Q: What does r2SCAN give for La6Pt4Bi (space group Cmcm)?
A: The n(La 5d) per atom summed over filled states is 2.0, the normalized first moment of the occupied La 5d projected density of states about E_F is -2.59 eV, the n(La 4f) per atom summed over filled states is 0.2, the normalized first moment of the occupied La 4f projected density of states about E_F is -2.48 eV, the n(Pt 5d) per atom summed over filled states is 8.9 and the normalized first moment of the occupied Pt 5d projected density of states about E_F is -3.70 eV.

Task: estimate the r2SCAN+U+rVV10 result for monoclinic NiCoCl4 (nickel cobalt chloride) (space group P2/m, monoclinic).
Answer: n(Ni 3d) per atom summed over filled states 8.3, DOS-weighted average of E − E_VBM over occupied Ni 3d states -3.06 eV, n(Co 3d) per atom summed over filled states 7.2, DOS-weighted average of E − E_VBM over occupied Co 3d states -2.86 eV, n(Cl 3p) per atom summed over filled states 5.6 and DOS-weighted average of E − E_VBM over occupied Cl 3p states -2.25 eV

Task: estimate the r2SCAN result for Pr4Si3S12 (space group R3c).
Answer: n(Pr 5d) per atom summed over filled states 1.7, n(Si 3p) per atom summed over filled states 2.2, n(S 3p) per atom summed over filled states 4.7 and DOS-weighted average of E − E_VBM over occupied S 3p states -2.20 eV

Q: What does r2SCAN give for orthorhombic NH4ZrSnF7 (space group Pmna, orthorhombic)?
A: The n(Sn 5s) per atom summed over filled states is 1.7, the DOS-weighted average of E − E_VBM over occupied Sn 5s states is -3.09 eV, the n(Sn 5p) per atom summed over filled states is 0.9, the DOS-weighted average of E − E_VBM over occupied Sn 5p states is -3.52 eV, the n(F 2p) per atom summed over filled states is 5.6 and the DOS-weighted average of E − E_VBM over occupied F 2p states is -4.06 eV.

Q: What does r2SCAN+rVV10 give for C19H15NO2S (space group P-1)?
A: The n(N 2p) per atom summed over filled states is 3.0, the DOS-weighted average of E − E_VBM over occupied N 2p states is -5.96 eV, the n(S 3p) per atom summed over filled states is 1.3 and the DOS-weighted average of E − E_VBM over occupied S 3p states is -8.29 eV.

Task: estimate the r2SCAN+rVV10 result for trigonal LiTl2RhCl6 (lithium thallium rhodium chloride) (space group P-3m1, trigonal).
Answer: n(Tl 6s) per atom summed over filled states 2.0, DOS-weighted average of E − E_VBM over occupied Tl 6s states -3.43 eV, n(Tl 6p) per atom summed over filled states 0.7, n(Rh 4d) per atom summed over filled states 7.6, DOS-weighted average of E − E_VBM over occupied Rh 4d states -2.16 eV and n(Cl 3p) per atom summed over filled states 5.4

Task: estimate the r2SCAN+rVV10 result for hexagonal KPbSb (potassium lead antimonide) (space group P6_3mc, hexagonal).
Answer: n(K 3p) per atom summed over filled states 6.0, DOS-weighted average of E − E_VBM over occupied K 3p states -15.12 eV, n(Pb 6s) per atom summed over filled states 1.8, DOS-weighted average of E − E_VBM over occupied Pb 6s states -8.50 eV, n(Pb 6p) per atom summed over filled states 2.5 and DOS-weighted average of E − E_VBM over occupied Pb 6p states -2.43 eV

Q: What does r2SCAN give for tetragonal Ca2Pd4CuAs3 (calcium palladium copper arsenide) (space group P-4m2, tetragonal)?
A: The n(Pd 4d) per atom summed over filled states is 9.3, the normalized first moment of the occupied Pd 4d projected density of states about E_F is -3.50 eV, the n(Cu 3d) per atom summed over filled states is 9.8, the normalized first moment of the occupied Cu 3d projected density of states about E_F is -2.48 eV, the n(As 4s) per atom summed over filled states is 1.7 and the normalized first moment of the occupied As 4s projected density of states about E_F is -11.68 eV.

Task: estimate the r2SCAN result for triclinic La7Ta3W4O30 (lanthanum tantalum tungsten oxide) (space group P-1, triclinic).
Answer: n(La 5d) per atom summed over filled states 1.0, DOS-weighted average of E − E_VBM over occupied La 5d states -2.70 eV, n(La 4f) per atom summed over filled states 0.2, DOS-weighted average of E − E_VBM over occupied La 4f states -1.62 eV, n(Ta 5d) per atom summed over filled states 2.3 and DOS-weighted average of E − E_VBM over occupied Ta 5d states -3.08 eV

Q: What does r2SCAN give for orthorhombic Rb2Co3S4 (rubidium cobalt sulfide) (space group Ibam, orthorhombic)?
A: The n(Rb 4p) per atom summed over filled states is 6.0, the DOS-weighted average of E − E_VBM over occupied Rb 4p states is -11.41 eV, the n(Co 3d) per atom summed over filled states is 7.5, the DOS-weighted average of E − E_VBM over occupied Co 3d states is -2.42 eV, the n(S 3p) per atom summed over filled states is 5.0 and the DOS-weighted average of E − E_VBM over occupied S 3p states is -3.24 eV.

Q: What does r2SCAN give for orthorhombic TiRh2Pt5 intermetallic (space group Pbam, orthorhombic)?
A: The n(Ti 3d) per atom summed over filled states is 2.7, the normalized first moment of the occupied Ti 3d projected density of states about E_F is -2.85 eV, the n(Rh 4d) per atom summed over filled states is 8.3, the normalized first moment of the occupied Rh 4d projected density of states about E_F is -2.65 eV, the n(Pt 5d) per atom summed over filled states is 8.9 and the normalized first moment of the occupied Pt 5d projected density of states about E_F is -3.73 eV.

Task: estimate the r2SCAN+rVV10 result for monoclinic La6Ge2PSe3 (space group C2/m, monoclinic).
Answer: n(La 5d) per atom summed over filled states 1.9, n(La 4f) per atom summed over filled states 0.2, normalized first moment of the occupied La 4f projected density of states about E_F -1.94 eV, n(Ge 4s) per atom summed over filled states 1.3, normalized first moment of the occupied Ge 4s projected density of states about E_F -7.47 eV and n(Ge 4p) per atom summed over filled states 3.0

Task: estimate the r2SCAN result for orthorhombic Sc2Mg3Cu2 intermetallic (space group Cmmm, orthorhombic).
Answer: n(Sc 3d) per atom summed over filled states 2.0, normalized first moment of the occupied Sc 3d projected density of states about E_F -1.74 eV, n(Cu 3d) per atom summed over filled states 9.7 and normalized first moment of the occupied Cu 3d projected density of states about E_F -3.58 eV

Task: estimate the r2SCAN result for GdPdHg (space group P-62m).
Answer: n(Gd 5d) per atom summed over filled states 2.2, normalized first moment of the occupied Gd 5d projected density of states about E_F -2.43 eV, n(Gd 4f) per atom summed over filled states 7.1, normalized first moment of the occupied Gd 4f projected density of states about E_F -5.73 eV, n(Pd 4d) per atom summed over filled states 9.4 and normalized first moment of the occupied Pd 4d projected density of states about E_F -3.15 eV

Task: estimate the r2SCAN result for YTa2Ru3 (space group P4/mmm).
Answer: n(Y 4d) per atom summed over filled states 2.1, normalized first moment of the occupied Y 4d projected density of states about E_F -2.16 eV, n(Ta 5d) per atom summed over filled states 3.7, normalized first moment of the occupied Ta 5d projected density of states about E_F -3.64 eV, n(Ru 4d) per atom summed over filled states 7.3 and normalized first moment of the occupied Ru 4d projected density of states about E_F -3.07 eV

Q: What does r2SCAN+rVV10 give for K2Sc2ZrTe6 (space group C2/m)?
A: The n(Te 5p) per atom summed over filled states is 4.7 and the DOS-weighted average of E − E_VBM over occupied Te 5p states is -2.35 eV.